Calculated properties

half-Heusler ZrPtSn
functional: r2SCAN meta-GGA
ρ: 10.37 g/cc
energy above the lowest-energy combination of other phases: -267 meV/atom
cohesive energy: 6.03 eV per atom